First-principles data

Within PBE, the (110) facet of Cd3SSe2 (Cmc21, orthorhombic) (12.7 Å thick film) is found to have an ionization potential of 5.86 eV. The (001) facet of bcc Nb (16.5 Å thick film) was studied in rev-vdW-DF2, where its E_vac − E_F equals 3.74 eV. As measured, it has a work function of 4.02 eV (bcc, single crystal, (001) face). Gallium incorporated on the silicon sublattice (site 2 of 4) in Zr2TiPdSi4 (Pm, monoclinic) (Ga doping level: 6.25%) was studied in RPBE, where its near-Fermi-level density of states (DOS, window half-width ≈ 0.4 eV) equals 0.552 states/eV per atom. Within MACE-MPA-0 (machine-learned potential), ZnSnS2 (R3m, rhombohedral) (remark: doubtful: it includes the strain energy of another functional's geometry) is found to have a heat of formation of -0.47 eV/atom. Within PBEsol, gold incorporated on the zinc sublattice in MgZnO2 (R-3m, rhombohedral) (biaxially strained by -1.5% in the (0001) plane ({111} in cubic notation), 25% replaced by gold) is found to have a theoretical gap between the highest occupied and lowest unoccupied levels of 0.000 eV and a theoretical maximum gap around the Fermi energy of 0.211 eV. In experiments on Mg0.5Zn0.5O (alloy), the band gap is 4.5 eV (film). YGaSc3InN6 (Cm, monoclinic) was studied in LAK (remark: doubtful: it includes the strain energy of another functional's geometry), where its heat of formation equals -1.30 eV/atom. Within SCAN, a neutral vacant indium site in InGa2As3 (Cm, monoclinic) (30 atoms per supercell, pure elements as reference) (remark: doubtful: it includes the strain energy of another functional's geometry) is found to have a ΔE_f of 3.11 eV. The (110) surface of NiCuAl2 (P4/mmm) (6.1 Å film) was studied in r²SCAN, where its surface energy γ equals 1.48 J m⁻². Within PBEsol, thortveitite-type Mg2As2O7 is found to have a theoretical E_g (direct) of 3.188 eV. A sheet of SbBr3 (C2/m) (1 layer) was studied in HSE06, where its ionization potential equals 7.25 eV. Mg2PtAg (P4/mmm, tetragonal) was studied in MACE-MPA-0 (machine-learned potential), where its mean atomic volume equals 17.2 Å^3/atom. Within LDA, a neutral vacant indium site in a sheet of GeIn2Te4 (28-site supercell) (remark: doubtful) is found to have an E_vac − E_F of 5.42 eV. A sheet of NbSeTe (P-3m1) (5 layers) was studied in PBE+D3(BJ), where its average nearest-neighbor distance equals 2.655 Å, its thickness excluding van der Waals radii equals 29.59 Å and its mean layer spacing equals 6.518 Å. Within PBE, the (010) facet of HfTaSi (Amm2, orthorhombic) (3.5 Å thick film) is found to have a surface energy γ of 2.02 J m⁻². Within PBEsol, tin incorporated on the gallium sublattice in CuAu-ordered InGaP2 (sublattice concentration 1/8) is found to have a length of lattice vector a of 4.028 Å, a c lattice constant of 5.714 Å, an average distance from the impurity site to the 4 nearest atoms of 2.578 Å and a ΔV/V (per-atom volumes) of 2.384 %. The (001) facet of Pt2Mo-type VNi2 (15.0 Å thick film) was studied in r²SCAN, where its near-Fermi-level density of states (DOS, window half-width ≈ 0.2 eV) equals 1.057 states/eV per atom. LaFe2Ir2As12 (C2/m) was studied in PET-OMat-S (machine-learned potential), where its Voigt–Reuss–Hill shear modulus equals 89.06 GPa, its polycrystalline Young's modulus (Hill) equals 214.4 GPa and its highest zone-center phonon frequency of the computed cell equals 307.1 1/cm. The (010) surface of PdSeS (Pca21) (17.1 Å film) was studied in optB88-vdW (remark: doubtful: it includes the strain energy of another functional's geometry), where its surface energy γ equals 0.83 J m⁻². Within PBE+D3(BJ), the neutral lithium interstitial in In2Ga2SSe3 (P3m1, trigonal) (32 atoms per supercell, pure elements as reference) (remark: doubtful) is found to have a ΔE_f of -0.74 eV. Within PBEsol, gallium incorporated on the silicon sublattice in GeSiN2O (Cm, monoclinic) (sublattice concentration 1/6) (remark: doubtful) is found to have a total magnetization of the cell of 0.987 μB. Within LDA, ZrTiSi2 (P21/m, monoclinic) is found to have a lowest Γ-point phonon frequency excluding acoustic modes (imaginary reported as negative) of 161.5 1/cm. InAlO3 (R3c) was studied in MACE-MPA-0 (machine-learned potential), where its Voigt–Reuss–Hill shear modulus equals 91.25 GPa, its polycrystalline Young's modulus (Hill) equals 231.6 GPa, its C11 equals 344.3 GPa, its C12 equals 148.2 GPa, its C13 equals 84.70 GPa and its C33 equals 231.5 GPa. Al3InP2Sb2 (Fmm2, orthorhombic) was studied in PBEsol, where its mass density equals 4.047 g/cm^3, its average nearest-neighbor distance equals 2.489 Å, its length of lattice vector a equals 8.314 Å, its unit-cell edge length b equals 8.372 Å, its c lattice constant equals 11.82 Å and its average nearest-neighbor distance around In (CN = 4) equals 2.676 Å. Within PBEsol, HfTiO4 (Pmn21, orthorhombic) is found to have a theoretical band gap of 3.42 eV. When HfTiO4 (orthorhombic, Pbcn) is measured, the optical gap is 3.42 eV (film, annealed, indirect allowed transition, XPS Hf:Ti 0.38:0.62, optical absorption).